CsLaCdTe<sub>3</sub> (#63) was studied in GGA-PBEsol, where its formation energy equals -1.12 eV/atom.
Within r²SCAN, Rb3SbSeTe3 (R3m) is found to have a formation energy of -0.88 eV/atom.
Ga<sub>2</sub>TeSe<sub>2</sub> (#1) was studied in HSE, where its formation energy equals -0.60 eV/atom.
FeCo<sub>2</sub>Ni (#10) was studied in SevenNet-l3i5 (machine-learned potential), where its formation energy equals -0.02 eV/atom.